{"compound": "Ru(0001) precovered with one monolayer of H in threefold fcc hollows", "system": "reaction Hf(MeCp)2Me(OMe) → C14H19HfO* + H* (by C-H scission; Hf(MeCp)2Me(OMe) = methoxo(methyl)bis(methylcyclopentadienyl)hafnium), 1.01 nm² surface unit cell", "method": "rev-vdW-DF2//r2SCAN+rVV10", "remark": "not checked against measurements", "annealed-surface reaction energy, separated reactants to adsorbed products [eV]": 0.46}
{"compound": "dimerized Ge(100)-(2×1) surface saturated with one H atom per dimer atom", "system": "reaction Ge-H* + B2H6 → Ge-B2H5* + H2, 1.28 nm² surface unit cell", "method": "ωB97M-V//r2SCAN+rVV10 with a CCSD(T) cluster correction", "remark": "not checked against measurements; other bonds change too", "adsorbed-product state energy with respect to the isolated reactants [eV]": -0.17, "reaction energy from the separated reactants to the separated products [eV]": -0.11, "desorption energy of the gaseous by-product [eV]": 0.06}
{"compound": "OH-passivated 4H-SiC(0001) (one Si–OH bond per topmost Si)", "system": "reaction O-H* + Ru(PhEt)(Et-chd) → O-Ru(PhEt)(Et-chd·H)* (Ru(PhEt)(Et-chd) = (1-ethyl-1,4-cyclohexadiene)(ethylbenzene)ruthenium), 0.98 nm² surface unit cell", "method": "HSE06-D3(BJ)//r2SCAN+rVV10", "remark": "not checked against measurements; on the hexagonally stacked one of this polytype's two terraces", "adsorbed-product state energy with respect to the isolated reactants [eV]": 0.50}
{"compound": "Mo(110) surface covered by half a monolayer of oxygen on triply coordinated sites in a (2×1) pattern", "system": "reaction Ru(EtCp)2 → C14H17Ru* + H* (by C-H scission, on the surface's metal atoms; Ru(EtCp)2 = bis(ethylcyclopentadienyl)ruthenium) at a full inhibitor layer of butanethiol (bound by BuSH → C4H9S* + ½ H2; 5.0 per nm²), less one molecule per cell,, 1.82 nm² surface unit cell", "method": "optB88-vdW//r2SCAN+rVV10", "remark": "not checked against measurements; the reference layer relaxed to a lower form", "adsorbed-product state energy with respect to the isolated reactants [eV]": 1.38}
{"compound": "clean, unfunctionalized surface of amorphous Al2O3", "system": "reaction [C6H6N]* + Ru(tmm)(CO)3 → [C6H6N]Ru(tmm)(CO)2* + CO (Ru(tmm)(CO)3 = tricarbonyl(trimethylenemethane)ruthenium) at a full inhibitor layer of aniline (bound by aniline → C6H6N* + H*; 2.7 per nm²), 1.11 nm² surface unit cell", "method": "r2SCAN+rVV10", "remark": "not checked against measurements; one patch of a glass that a learned potential made", "adsorbed-product state energy with respect to the isolated reactants [eV]": 0.65, "reaction energy from the separated reactants to the separated products [eV]": 0.80}
{"compound": "pristine Cu(111)", "system": "reaction [C3H7O]* + Hf(NMe2)4 → NMe2* + [C3H7O]Hf(NMe2)3 (Hf(NMe2)4 = tetrakis(dimethylamido)hafnium) at a full inhibitor layer of isopropanol (bound by iPrOH → C3H7O* + ½ H2; 3.4 per nm²), 1.48 nm² surface unit cell", "method": "r2SCAN+rVV10", "remark": "not checked against measurements", "adsorbed-product state energy with respect to the isolated reactants [eV]": -0.79, "reaction energy from the separated reactants to the separated products [eV]": 0.01}
{"compound": "dimerized Si(100)-(2×1) slab bearing one NH2 per dimer along one side of the row and one H per dimer along the other", "system": "reaction [C4H9S]* + MoCl5 → Cl* + [C4H9S]MoCl4 at a full inhibitor layer of butanethiol (bound by BuSH + NH2* → C4H9S* + NH3; 3.4 per nm²), 1.18 nm² surface unit cell", "method": "r2SCAN+rVV10", "remark": "not checked against measurements", "adsorbed-product state energy with respect to the isolated reactants [eV]": -1.07, "reaction energy from the separated reactants to the separated products [eV]": -0.37}
{"compound": "pristine TiN(100)", "system": "reaction Cu(dmap)2 → Cu(dmap)* + dmap* (Cu(dmap)2 = bis(1-dimethylamino-2-propoxo)copper), 1.78 nm² surface unit cell", "method": "RPBE//r2SCAN+rVV10", "remark": "not checked against measurements; a structure isn't fully relaxed", "adsorbed-product state energy with respect to the isolated reactants [eV]": -1.29}
{"compound": "pristine W(110)", "system": "reaction Zr(NMe2)4 → Zr(NMe2)3* + NMe2* (Zr(NMe2)4 = tetrakis(dimethylamido)zirconium) at a full inhibitor layer of aniline (bound by aniline → C6H6N* + ½ H2; 2.7 per nm²), 1.48 nm² surface unit cell", "method": "optB88-vdW//r2SCAN+rVV10", "remark": "not checked against measurements", "adsorbed-product state energy with respect to the isolated reactants [eV]": -0.44}
{"compound": "amorphous SiO2 with 4.1 OH per nm²", "system": "reaction [C8H18O3P]* + Ru(tmm)(CO)3 → [C8H18O3P]Ru(tmm)(CO)2* + CO (Ru(tmm)(CO)3 = tricarbonyl(trimethylenemethane)ruthenium) at a full inhibitor layer of octylphosphonic acid (bound by OctPO3H2 + OH* → PC8H18O3* + H2O; 4.1 per nm²), less one molecule per cell,, 1.45 nm² cell", "method": "HSE06-D3(BJ)//r2SCAN+rVV10", "remark": "not checked against measurements; one patch of a glass that a learned potential made; the reference layer relaxed to a lower form; the slab has a lower form", "adsorbed-product state energy with respect to the isolated reactants [eV]": 1.69}
{"compound": "a-HfO2 (6.7 OH/nm²)", "system": "reaction O-H* + HfCl4 → O-HfCl3* + HCl at a full inhibitor layer of isopropanol (bound by iPrOH + OH* → C3H7O* + H2O; 5.0 per nm²), 1.19 nm² surface unit cell", "method": "ωB97M-V//r2SCAN+rVV10", "remark": "not checked against measurements; includes a rearrangement of the surface; one patch of a glass that a learned potential made; other bonds change too", "adsorbed-product state energy with respect to the isolated reactants [eV]": -0.85, "reaction energy from the separated reactants to the separated products [eV]": -0.52}
{"compound": "pristine Co(0001)", "system": "reaction HfCl4 → HfCl3* + Cl* at a full inhibitor layer of trimethoxy(propyl)silane (bound by Si(nPr)(OMe)3 → SiC6H15O3* + ½ H2; 1.4 per nm²), less one molecule per cell,, 1.47 nm² surface unit cell", "method": "rev-vdW-DF2//r2SCAN+rVV10", "remark": "not checked against measurements", "adsorbed-product state energy with respect to the isolated reactants [eV]": -1.99}
{"compound": "pristine C54-TiSi2(001)", "system": "reaction Ru(EtCp)(dmpd) → Ru(EtCp)* + dmpd* (Ru(EtCp)(dmpd) = (2,4-dimethylpentadienyl)(ethylcyclopentadienyl)ruthenium), 1.57 nm² surface unit cell", "method": "RPBE//r2SCAN+rVV10", "remark": "not checked against measurements; the slab has a lower form", "adsorbed-product state energy with respect to the isolated reactants [eV]": -0.87}
{"compound": "pristine Ir(111)", "system": "reaction MoCl5 → MoCl5* (between the inhibitors) at a full inhibitor layer of (dimethylamino)trimethylsilane (bound by SiMe3(NMe2) → SiC5H14N* + ½ H2; 1.9 per nm²), 1.59 nm² surface unit cell", "method": "r2SCAN+rVV10", "remark": "not checked against measurements; the inhibitors move aside, over an unknown barrier", "adsorbed-product state energy with respect to the isolated reactants [eV]": -3.02}
{"compound": "β-Si3N4(0001) with 6.0 Si-H and 6.0 NH per nm²", "system": "reaction Si-H* + Ru(tmm)(CO)3 → Si-Ru(CO)3(tmm·H)* (Ru(tmm)(CO)3 = tricarbonyl(trimethylenemethane)ruthenium), 1.50 nm² cell", "method": "HSE06-D3(BJ)//r2SCAN+rVV10", "remark": "not checked against measurements", "adsorbed-product state energy with respect to the isolated reactants [eV]": 0.07}
{"compound": "disordered RuO2 layer on Ru(0001), with 3.8 OH per nm² (a model of ruthenium's native oxide)", "system": "reaction Ru(EtCp)2 → C14H17Ru* + H* (by C-H scission; Ru(EtCp)2 = bis(ethylcyclopentadienyl)ruthenium) at a full inhibitor layer of acetic acid (bound by AcOH + OH* → C2H3O2* + H2O; 3.8 per nm²), less one molecule per cell,, 1.57 nm² cell", "method": "optB88-vdW//r2SCAN+rVV10", "remark": "not checked against measurements; its electronic state is in doubt; one patch of a glass that a learned potential made; the reference layer relaxed to a lower form", "adsorbed-product state energy with respect to the isolated reactants [eV]": -0.26}
{"compound": "amorphous MoO3 with 4.1 OH per nm² (a model of molybdenum's native oxide), carrying the product of O-H* + Ru(tmm)(CO)3 → O-Ru(CO)3(tmm·H)*", "system": "reaction Ru(CO)3(tmm·H)* + H2 → Ru(CO)2(tmm·H)(H2)* + CO, 1.46 nm² surface unit cell", "method": "r2SCAN+rVV10", "remark": "not checked against measurements; one patch of a glass that a learned potential made", "adsorbed-product state energy with respect to the isolated reactants [eV]": 0.82, "reaction energy from the separated reactants to the separated products [eV]": 1.04, "desorption energy of the gaseous by-product [eV]": 0.22}
{"compound": "pristine Pt(111)", "system": "reaction MoO2Cl2 → MoO2Cl* + Cl* at a full inhibitor layer of acetic acid (bound by AcOH → C2H3O2* + ½ H2; 7.2 per nm²), less one molecule per cell,, 1.67 nm² surface unit cell", "method": "rev-vdW-DF2//r2SCAN+rVV10", "remark": "not checked against measurements; includes a rearrangement of the surface; the inhibitors move aside, over an unknown barrier", "adsorbed-product state energy with respect to the isolated reactants [eV]": -0.59}
{"compound": "wurtzite CoO(0001) with 5.7 bridging OH per nm² (a model of cobalt's native oxide), carrying the product of MoOF4 → MoOF3* + F*", "system": "reaction MoOF3* + H2 → MoHOF2* + HF, 1.40 nm² surface unit cell", "method": "rev-vdW-DF2//r2SCAN+rVV10", "remark": "not checked against measurements; its electronic state is in doubt; the precursor's own reaction is doubtful; this method nearly closes the oxide's gap", "adsorbed-product state energy with respect to the isolated reactants [eV]": 1.13, "desorption energy of the gaseous by-product [eV]": 0.36}